| compound | space group | method | result |
|---|---|---|---|
| Na3GaRh2O6 | C2/m | r2SCAN shifted to the HSE06 gap | refractive index along c* at a wavelength of 589 nm 1.99; index of refraction for a-polarized light (589 nm) 2.25; n (E ∥ b, λ = 589 nm) 2.25 |
| Pt2SnSe6 | C2/m | r2SCAN+rVV10 shifted to the HSE06 gap | 589 nm refractive index along an indicatrix axis inclined at 32° to a 4.67; n(589 nm) at 55° from c 5.09; n (E ∥ b, λ = 589 nm) 5.51 |
| C14H14CoN8O2 | P21/c | r2SCAN+rVV10 shifted to the HSE06 gap | n(589 nm) at 39° from c 1.63; 589 nm refractive index along an indicatrix axis inclined at 35° to a 1.99; n (E ∥ b, λ = 589 nm) 2.12 |
| K2ScGaBr6 | R-3 | r2SCAN+rVV10 shifted to the HSE06 gap | refractive index perpendicular to the c axis at 589 nm 2.02; n (E ∥ c, λ = 589 nm) 1.98 |
| C14H24Br3CoN4 | P-1 | r2SCAN+rVV10 shifted to the HSE06 gap | 589 nm refractive index along an indicatrix axis inclined at 41° to a 1.94; n(589 nm) at 28° from c 2.11; RI at 589 nm (vibration direction 53° from b) 2.29 |
| Tl2Ca2USe6 | C2/m | r2SCAN shifted to the HSE06 gap + SOC | index of refraction for a-polarized light (589 nm) 2.80; refractive index along c* at a wavelength of 589 nm 3.09; n (E ∥ b, λ = 589 nm) 3.14 |
| CaCeBr6 | C2/m | r2SCAN+rVV10 shifted to the HSE06 gap | n (E ∥ b, λ = 589 nm) 2.10; n(589 nm) at 52° from c 2.16; 589 nm refractive index along an indicatrix axis inclined at 35° to a 2.21 |
| Cs2NaGaF6 | R-3m | r2SCAN shifted to the HSE06 gap | refractive index perpendicular to the c axis at 589 nm 1.50; n (E ∥ c, λ = 589 nm) 1.49 |